CHGNet 0.3.0 (machine-learned potential) predicts that HfZrGe₂O₈ (#21) has a lowest zone-centre optic mode frequency (negative when imaginary) of 70.23 cm⁻¹.